Calculated properties

We ran r²SCAN on a Ga–vacancy defect pair (Ga_Ge–v_O) in rutile GeO2 (charge -1, atom: Ga with 5 O at 1.87 to 1.91 Å, part of the defect) (remark: the vacancy's electrons may be shared out unevenly) and found that its Ga Bader charge q (ground state) is 1.96 e.